ordered Hf0.75Zr1.25Al (Cm) by BEEF-vdW => density of states within about 0.4 eV of the Fermi energy 0.774 states/eV per atom, enthalpy of mixing ΔH_mix from the P-62m end members Zr2Al and Hf2Al 3.150 meV atom⁻¹
ordered Hf0.5Ti0.5C (Pmmn) by r²SCAN => density of states within about 0.2 eV of the Fermi energy 0.128 states/eV per atom
HfSi3C4 (P-4m2), on the lattice of TiSi3C4 by N12-SX => theoretical band gap 1.15 eV
YGaAl2N4 (Pmm2), [010] axis strained uniaxially by +3.6% by DD-r²SCANH => theoretical lowest direct bandgap 4.038 eV